Simulation summary

According to r2SCAN meta-GGA, hexagonal Ga2NiSc6 in P-62m, #189 has a maximum local spin moment of 0.374 μB.
According to r2SCAN meta-GGA, Co substituting for Si in orthorhombic MgSiN2 in Pna21 (1 in 8) has a calculated E_LUMO − E_HOMO of 0.838 eV.
According to GGA-PBEsol, the (11-20) surface of UHg2 in P6/mmm (12.7 Å film) has a net magnetic moment μ of 1.1 μ_B/atom.
At the HSE06 hybrid DFT level, a F substitutional on O (F_O) in orthorhombic C3OZr4 in Cmmm, #65 (site fraction 1/4) (remark: doubtful: it includes the strain energy of another functional's geometry) shows a ΔE_sub of 1.3 eV.
At the r2SCAN+D3(BJ)-ATM level, Sc3BiTe2 in I4/mmm shows a near-Fermi-level density of states (DOS, window half-width ≈ 0.2 eV) of 0.623 states/eV per atom.
According to HSE06 hybrid DFT, tetragonal MnTe4 in P4/mcc, #124 (remark: not the ground state) has a calculated band-gap energy of 0.0 eV.
At the r2SCAN+D3(BJ) level, orthorhombic BiLuO3 in Pnma, #62 shows a directional harmonic mean hole mass ⟨1/mh*⟩⁻¹ of 1.571 m0.
At the HSE06 hybrid DFT level, the (11-20) surface of MgCN2 in P63/mmc (4.9 Å film) shows a calculated minimum direct energy gap of 3.993 eV.
At the r2SCAN meta-GGA level, Hf substituting for V (site 2 of 2) in V2WMoSi8 in P2/m (1 in 4) shows a cell length a of 6.388 Å, a lattice parameter b of 3.193 Å, a lattice parameter c of 8.510 Å, an average distance from the dopant site to its 10 nearest neighbors of 2.681 Å and a lattice volume change on a per-atom basis of 3.203 %.
At the HSE06 hybrid DFT level, the (100) surface of Cs2MgSnTe4 in I-42m (4.5 Å film) shows a calculated band-gap energy of 2.4 eV.
At the GGA-PBEsol level, Ba3SrAu4 in Im-3m shows a near-Fermi-level density of states (DOS, window half-width ≈ 0.4 eV) of 0.707 states/eV per atom.
At the WC level, monoclinic Mg3SeTe2 (0 1 0) in Cc, #9 (thickness t = 20.0 Å) shows an IP of 5.7 eV.
According to Hartree-Fock, Zn substituting for Cd (next to 3 S and 1 Te) in Cd3S2Te in Cm (1 in 15) has a calculated width of the largest electronic gap close to EF of 7.373 eV and a calculated E_LUMO − E_HOMO of 7.373 eV.
At the HSEsol level, a neutral vacancy on the Ga sublattice (V_Ga) in tetragonal GaSi2Ti5 in I4/mcm, #140 (32 atoms/cell) shows a near-Fermi-level density of states (DOS, window half-width ≈ 0.4 eV) of 0.801 states/eV per atom.
According to MACE-MPA-0 (machine-learned potential), hexagonal CrRh2 in P-62m, #189 (remark: without LO-TO splitting) has a highest Γ-point phonon frequency of 270 cm-1.
At the r2SCAN meta-GGA level, tetragonal BBaN3Pb2 in P4/mmm, #123 shows an average volume per atom of 19 Å³/atom.